Computed values

According to r²SCAN, an In atom (bonded to 5 O at 2.04 to 2.21 Å) in low-density amorphous InGaZnO₄ (5.53 g/cm³) (quenched, defect-free, sample ID 8) (remark: such values missed their lab check, which had only other elements; a learned potential made the glass; the sign means little, as η is near 1) has a C_Q(¹¹⁵In) of -227 MHz and an asymmetry ηQ of the quadrupole coupling tensor of 0.92.